DFT results

| formula | case | theory | remark | result |
|---|---|---|---|---|
| m-O$_{2}$Zr | magnesium-vacancy pair (Mg$_{Zr}$–V$_{O}$) | r2SCAN | the host may rearrange around Mg_Zr–v_O(+2) | metastable double donor level (2+/+) above E$_{v}$ 0.44 eV |
| monoclinic Ga$_{2}$O$_{3}$ | carbon-zirconium pair (C$_{O}$–Zr$_{Ga}$) | r2SCAN | C_O–Zr_Ga(+4) has rearranged away from the named sites; C_O–Zr_Ga(+4) may not be converged | metastable transition level (4+/3+) above E$_{v}$ 1.32 eV |